Calculated properties

[HSE06 hybrid DFT] monoclinic PdNb2Te5Se (No. 8) (remark: doubtful: it includes the strain energy of another functional's geometry): formation energy from the elements = -0.58 eV atom⁻¹
[GGA-PBEsol] rhombohedral ScGaN2(10-10) surface (No. 166), 5.4 Å thin film: electron affinity (EA) = 2.67 eV
[BEEF-vdW] rhombohedral Y3O (No. 167), Cl_{O}, 1 out of 8: ΔE_sub = 3.25 eV
[DD-RSH-CAM] monoclinic SnGeSi2O8 (No. 3), Bi_{Sn}, 1 out of 4: theoretical HOMO-LUMO energy gap ΔEHL = 2.561 eV, cell spin magnetic moment = 1 μ_B, largest local magnetic moment (spin contribution) = 0.289 μ_B
[HSE06 hybrid DFT] VHfTaO6 (P42nm), (100) surface, 4.7 Å film: magnetic moment per atom = 0.22 μB per atom
[OFR2] monoclinic TiTaNb3C4 (No. 8) (remark: doubtful: it includes the strain energy of another functional's geometry): alloy formation enthalpy from the I4/m parent compounds TiNb4C4 and TiTa4C4 = -1.706 meV per atom
[GGA-PBEsol] tetragonal InGa5Sb6 (No. 115), Cd_{Ga} (site 3 of 3), 1 out of 10: ΔE_sub = 0.60 eV
[r²SCAN+D3(BJ)] Sr2SnO4 (P42/ncm), Ru substituting for Sn, 1 in 4: cell spin magnetic moment = 2 μ_B, largest local magnetic moment (spin contribution) = 1.249 μ_B
[r2SCAN meta-GGA] hexagonal ScInAl (No. 187), neutral In_{Sc}, 36-site supercell: average nearest-neighbor outward relaxation at the defect site = -0.005 Å, maximum change in position of a host atom = 0.103 Å
[SCAN+rVV10] Mo6CoPt (P4/mmm): density of states N(E) averaged over approximately EF ± 0.4 eV = 0.951 states/eV per atom
[PET-OMAD-S+D3(BJ) (machine-learned potential)] rhombohedral BaSr2V2O8 (No. 160): elastic Debye temperature θD = 346.0 K
[GGA-PBEsol] orthorhombic MoPt2Ge3(010) surface (No. 26), 9.3 Å thin film: workfunction = 4.28 eV
[DFT-LDA] tetragonal Sr2Pt3GaSi4 (No. 115): density of states N(E) averaged over approximately EF ± 0.4 eV = 0.378 states/eV per atom
[r2SCAN meta-GGA] triclinic Hf4Zr2S3 (No. 2): B0 = 135 GPa
[HSE06 hybrid DFT] monoclinic Pd4Cu3Sn2 (No. 12), neutral Sn_{Cu} (next to 8 Pd and 4 Sn), 36-site supercell: density of states N(E) averaged over approximately EF ± 0.4 eV = 0.286 states/eV per atom
[WC] tetragonal CsKV2N4 (No. 119): alloy formation enthalpy from the Fd-3m parent compounds CsVN2 and KVN2 = -1.871 meV per atom
[HISS+SOC] monoclinic RbK2SnSb3 (No. 8) (remark: doubtful: the gap is so narrow that the bands may be inverted): effective mass of electrons = 0.16 m0
[GGA-PBEsol] tetragonal Cu2NiZnTe4 (No. 121), Bi_{Te}, 1 out of 16: density of states N(E) averaged over approximately EF ± 0.4 eV = 0.665 states/eV per atom
[GGA-PBEsol] tetragonal WRu3Si2 (No. 123): atomic volume = 13.0 Å³ per atom
[PET-OMat-S+D3(BJ) (machine-learned potential)] CuZn2AlSe4 (Pm): atomic volume = 22.1 Å³ per atom
[r²SCAN50] triclinic Rb2As2SSe3 (No. 1), Pb_{As} (site 1 of 2), 1 out of 8 (remark: doubtful): theoretical width of the largest electronic gap close to EF = 3.469 eV
[r2SCAN meta-GGA] tetragonal HfNi6Sn (No. 123), neutral V_{Sn}, 32-site supercell: average nearest-neighbor outward relaxation at the defect site = -0.079 Å, maximum change in position of a host atom = 0.083 Å
[r2SCAN meta-GGA] monoclinic Ca3MgPd8 (No. 8), neutral Mg_{Pd} (site 3 of 4), 36-site supercell: average nearest-neighbor outward relaxation at the defect site = -0.067 Å, maximum change in position of a host atom = 0.117 Å
[HSE06 hybrid DFT] Cu2InGaO4 (Imm2), P substituting for O (site 4 of 4), 1 in 16: theoretical HOMO-LUMO energy gap ΔEHL = 0.000 eV